Simulation summary

## a-In-Zn-O (cation ratio In:Zn = 1:3), Zn atom (neighbours O at 1.93, 1.93 and 2.03 Å; H at 1.60 Å; nearest metal Zn at 2.62 Å; 1.6 Å from the defect) at an O vacancy holding one H (charge +1; as H on metal; the missing O was bonded to 2 In and 2 Zn; nearest metals Zn at 1.8 Å, Zn at 2.3 Å, In at 2.5 Å, In at 2.6 Å and Zn at 2.8 Å)
r²SCAN results
remark: not checked against measurements; a learned potential made the glass; without the cell's charged background, about 0.2 eV higher per unit of positive charge; with the core hole its sign may differ
initial-state zinc 1s core-electron binding energy minus its mean value in the film without defects: 0.77 eV
ΔEB(Zn 1s, initial state) with respect to the same site in the defect-free cell: 0.75 eV

## amorphous InGaZnO₄ cooled from the melt at 3 K/ps, Zn atom (bonded to 4 O; 3.84 Å from the defect) at an O vacancy (charge 0; the missing O was bonded to 3 Ga; nearest metals Ga at 1.7 Å, Ga at 1.9 Å, Ga at 2.4 Å, Ga at 2.8 Å and Zn at 3.3 Å)
r²SCAN results
remark: not checked against measurements; a learned potential made the glass; with the core hole its sign may differ
initial-state zinc 1s core-electron binding energy minus its mean value in the film without defects: -0.02 eV
ΔEB(Zn 1s, initial state) with respect to the same site in the defect-free cell: 0.16 eV

## amorphous Ga-Zn oxide (Ga:Zn = 2:1), Zn atom (bonded to 4 O; 2.67 Å from the defect) at interstitial H (charge -1; as H on metal; nearest metals Ga at 1.6 Å, Ga at 1.9 Å, Ga at 2.6 Å, Zn at 2.7 Å and Zn at 3.2 Å)
r²SCAN results
remark: not checked against measurements; a learned potential made the glass; usually not the lowest form at this charge; without the cell's charged background, about 0.2 eV higher per unit of positive charge; with the core hole its sign may differ
initial-state zinc 1s core-electron binding energy minus its mean value in the film without defects: 0.40 eV
ΔEB(Zn 1s, initial state) with respect to the same site in the defect-free cell: 0.07 eV

## amorphous In-Ga-Zn-O (In:Ga:Zn = 2:1:1), Zn atom (bonded to 4 O; 3.94 Å from the defect) at an O vacancy holding two H (charge 0; as two H on metals; the missing O was bonded to 4 In; nearest metals In at 1.9 Å, In at 2.4 Å, In at 2.6 Å, In at 3.5 Å and In at 3.6 Å)
r²SCAN results
remark: not checked against measurements; a learned potential made the glass; includes a lasting rearrangement of the glass; with the core hole its sign may differ
initial-state zinc 1s core-electron binding energy minus its mean value in the film without defects: -0.27 eV
ΔEB(Zn 1s, initial state) with respect to the same site in the defect-free cell: 0.22 eV

## a-In-Zn-O (cation ratio In:Zn = 1:2), Zn atom (neighbours O at 1.92, 1.96 and 2.06 Å; H at 1.63 Å; nearest metal Zn at 2.91 Å; 1.63 Å from the defect) at interstitial H (charge -1; as H on metal; nearest metals Zn at 1.6 Å, Zn at 1.8 Å, Zn at 2.3 Å, Zn at 3.1 Å and In at 3.3 Å)
r²SCAN results
remark: not checked against measurements; a learned potential made the glass; usually not the lowest form at this charge; includes a lasting rearrangement of the glass; without the cell's charged background, about 0.2 eV higher per unit of positive charge; with the core hole its sign may differ
initial-state zinc 1s core-electron binding energy minus its mean value in the film without defects: 0.26 eV
ΔEB(Zn 1s, initial state) with respect to the same site in the defect-free cell: 0.13 eV

## amorphous In-Ga-Zn oxide (In:Ga:Zn = 5:1:6), Zn atom (neighbours O at 1.93, 1.94 and 2.05 Å; H at 1.66 Å; nearest metal Zn at 2.92 Å; 1.66 Å from the defect) at interstitial H (charge -1; as H on metal; nearest metals Zn at 1.7 Å, In at 2.0 Å, In at 2.6 Å, Zn at 3.0 Å and Ga at 3.1 Å)
r²SCAN results
remark: not checked against measurements; a learned potential made the glass; usually not the lowest form at this charge; without the cell's charged background, about 0.2 eV higher per unit of positive charge; with the core hole its sign may differ
initial-state zinc 1s core-electron binding energy minus its mean value in the film without defects: 0.49 eV
ΔEB(Zn 1s, initial state) with respect to the same site in the defect-free cell: 0.32 eV

## amorphous In-Ga-Zn-O (In:Ga:Zn = 3:1:1), Zn atom (neighbours O at 1.97, 2.00 and 2.00 Å; H at 1.76 Å; nearest metal In at 3.08 Å; 1.76 Å from the defect) at an O vacancy holding two H (charge +2; as one H on metal and a hydroxyl; the missing O was bonded to 1 In and 3 Zn; nearest metals In at 2.0 Å, Zn at 2.1 Å, Zn at 2.3 Å, Zn at 2.8 Å and Zn at 3.1 Å)
r²SCAN results
remark: not checked against measurements; a learned potential made the glass; without the cell's charged background, about 0.2 eV higher per unit of positive charge; with the core hole its sign may differ
initial-state zinc 1s core-electron binding energy minus its mean value in the film without defects: 0.93 eV
ΔEB(Zn 1s, initial state) with respect to the same site in the defect-free cell: 0.83 eV

## amorphous In-Ga-Zn-O (In:Ga:Zn = 4:2:3), Zn atom (bonded to 4 O and 1 H; to 5 O without the defect; 1.99 Å from the defect) at an O vacancy holding two H (charge 0; as two H on metals; the missing O was bonded to 3 In and 1 Zn; nearest metals Zn at 2.1 Å, In at 2.2 Å, In at 2.3 Å, In at 2.5 Å and Zn at 3.1 Å)
r²SCAN results
remark: not checked against measurements; a learned potential made the glass; with the core hole its sign may differ
initial-state zinc 1s core-electron binding energy minus its mean value in the film without defects: -0.01 eV
ΔEB(Zn 1s, initial state) with respect to the same site in the defect-free cell: 0.52 eV

## a-Ga-Zn-O (cation ratio Ga:Zn = 1:5), Zn atom (neighbours O at 1.86, 1.91 and 1.91 Å; nearest metal Zn at 2.80 Å; 2.41 Å from the defect) at an O vacancy (charge +2; the missing O was bonded to 4 Zn; nearest metals Zn at 1.9 Å, Zn at 2.4 Å, Zn at 2.7 Å, Zn at 2.8 Å and Ga at 3.1 Å)
r²SCAN results
remark: not checked against measurements; a learned potential made the glass; includes a lasting rearrangement of the glass; without the cell's charged background, about 0.2 eV higher per unit of positive charge; with the core hole its sign may differ
initial-state zinc 1s core-electron binding energy minus its mean value in the film without defects: 1.06 eV
ΔEB(Zn 1s, initial state) with respect to the same site in the defect-free cell: 1.19 eV

## amorphous In-Ga-Zn-O (In:Ga:Zn = 1:3:2), Zn atom (bonded to 4 O; 3.07 Å from the defect) at interstitial H (charge -1; as H on metal; nearest metals Zn at 1.7 Å, Zn at 1.7 Å, Zn at 2.4 Å, Zn at 3.1 Å and In at 3.1 Å)
r²SCAN results
remark: not checked against measurements; a learned potential made the glass; usually not the lowest form at this charge; without the cell's charged background, about 0.2 eV higher per unit of positive charge; with the core hole its sign may differ
initial-state zinc 1s core-electron binding energy minus its mean value in the film without defects: 0.05 eV
ΔEB(Zn 1s, initial state) with respect to the same site in the defect-free cell: 0.06 eV

## amorphous In-Ga-Zn-O (In:Ga:Zn = 3:1:2), Zn atom (bonded to 5 O; 2.47 Å from the defect) at an O vacancy holding two H (charge 0; as two H on metals; the missing O was bonded to 2 In and 1 Ga; nearest metals In at 1.8 Å, Ga at 2.1 Å, In at 2.4 Å, Ga at 3.1 Å and Zn at 3.4 Å)
r²SCAN results
remark: not checked against measurements; a learned potential made the glass; includes a lasting rearrangement of the glass; with the core hole its sign may differ
initial-state zinc 1s core-electron binding energy minus its mean value in the film without defects: 0.17 eV
ΔEB(Zn 1s, initial state) with respect to the same site in the defect-free cell: 0.14 eV

## amorphous In-Ga-Zn-O (In:Ga:Zn = 1:1:4), Zn atom (bonded to 4 O; 3.70 Å from the defect) at an O vacancy (charge +2; the missing O was bonded to 1 In, 1 Ga and 1 Zn; nearest metals Ga at 1.9 Å, In at 2.1 Å, Zn at 2.3 Å, Zn at 3.2 Å and Zn at 3.3 Å)
r²SCAN results
remark: not checked against measurements; a learned potential made the glass; includes a lasting rearrangement of the glass; without the cell's charged background, about 0.2 eV higher per unit of positive charge; with the core hole its sign may differ
initial-state zinc 1s core-electron binding energy minus its mean value in the film without defects: -0.22 eV
ΔEB(Zn 1s, initial state) with respect to the same site in the defect-free cell: -0.16 eV